Crystal, Symmetry, System, Method, Remark, Result
O6ScY3, No. 148, temp. 600 K, r2SCAN, -, median mean free path of heat-carrying phonons 41 nm; median group speed of heat-conducting phonon modes 3.5 km/s; median heat-carrier lifetime 10 ps
rutile MoO2, -, Mo 3d5/2 core electrons, r2SCAN+U, -, BE relative to EF 229.15 eV
Ba2F5O8Si2Y3, No. 32, -, r2SCAN, signs depend on the cell's orientation, 42 component of the linear electro-optic tensor r 0.91 pm/V; 23 component of the linear electro-optic tensor r 0.78 pm/V; 33 component of the linear electro-optic tensor r 0.48 pm/V; 51 component of the linear electro-optic tensor r -0.19 pm/V; 13 component of the linear electro-optic tensor r -0.11 pm/V
Ba6SeTe5, No. 12, -, r2SCAN+rVV10 and r2SCAN, -, centre of the most intense infrared absorption band 102 cm^-1; maximum IR mode intensity 328 km/mol; total infrared absorption intensity 1795 km/mol; highest longitudinal-optic (LO) polar mode frequency 147 cm^-1